DFT results

[the study of a defect in HSE06 (with r²SCAN's lattice and size correction)] tetragonal Al2BiAs (I-42d), Zr incorporated on the Al sublattice (Zr(Al)): defect's deepest level by HSE06, from the nearer band edge = 0.48 eV, Zr's donor level below the conduction-band bottom, by HSE06 = 0.48 eV
[r²SCAN, with faces that a learned potential relaxed and DFT didn't] ZnZrNb2O8 (P2): formation energy of a 5 nm particle, from slabs that a learned potential relaxed and DFT didn't = -2.786 eV per atom